{"compound": "AuF3Rb", "space_group": "Pm-3m, #221", "method": "r2SCAN", "density [g/cm³]": 6.47, "energy above competing phases [meV/atom]": 149, "cohesive energy [eV/atom]": 3.16, "states at Fermi level [per eV per atom]": 0.23}
{"compound": "Al2BiO6Sb", "space_group": "P-1, #2", "method": "r²SCAN+rVV10", "calculated least direct gap's slope with the logarithm of the volume [eV]": -0.59}
{"compound": "Rb2NaScF6", "space_group": "Fm-3m", "method": "HSE06", "calculated least direct gap [eV]": 9.19, "density [g/cm³]": 3.61, "energy above competing phases [meV/atom]": -37}
{"compound": "ClCu2I", "space_group": "P-4m2, #115", "method": "r²SCAN+rVV10", "bulk modulus [GPa]": 52}
{"compound": "PS3V", "space_group": "R-3, #148", "method": "r²SCAN linear response", "magnon bandwidth by linear response [meV]": 177, "Curie-Weiss temperature by linear response [K]": -855, "magnon speed by linear response [km/s]": 65.6}
{"compound": "As4HfK4Mn2", "space_group": "I-42m, #121", "method": "r²SCAN+rVV10", "largest altermagnetic splitting [eV]": 0.91, "mean altermagnetic splitting [eV]": 0.299, "lead of the best altermagnetic order over the best other [meV per magnetic atom]": 0.9}
{"compound": "F6MgPd", "space_group": "P2_1/c, #14", "method": "r²SCAN+rVV10", "density [g/cm³]": 4.09, "energy above competing phases [meV/atom]": 52, "cohesive energy [eV/atom]": 3.78, "observed": "F6MgPd (LiSbF6 type, R-3): density 4.21 g/cm³ (X-ray)"}
{"compound": "CsHgLiS2", "space_group": "I-4m2, #119", "method": "r²SCAN+rVV10", "formation energy [eV per atom]": -1.06}
{"compound": "CsVF3", "space_group": "R-3m", "method": "r²SCAN+U", "magnetic moment [μB per atom]": 0.00}
{"compound": "EuO6SbTi", "space_group": "P312, #149", "method": "r2SCAN", "remark": "the magnetic order is undecided", "magnetic moment [μB per atom]": 0.67}
{"compound": "Ba2ScTaS6", "space_group": "P-3m1", "method": "r²SCAN+rVV10", "calculated band gap [eV]": 0.12}
{"compound": "BiRhTb", "space_group": "P6_3mc, #186", "method": "r2SCAN", "bulk modulus [GPa]": 96}
{"compound": "La2CoVO6", "space_group": "P-1", "method": "r²SCAN+U", "calculated least direct gap [eV]": 1.12}
{"compound": "CoFeSi", "space_group": "Pnma, #62", "method": "r2SCAN", "volume that the moments add [%]": 7.08, "magnetic deformation [%]": 1.52}
{"compound": "F8GeTh", "space_group": "Cmcm, #63", "method": "r²SCAN+rVV10", "density [g/cm³]": 4.99, "energy above competing phases [meV/atom]": 20, "cohesive energy [eV/atom]": 5.24}
{"compound": "Hf2InPd2Sb", "space_group": "I-42d, #122", "method": "PBE", "volume [Å³ per atom]": 21.5}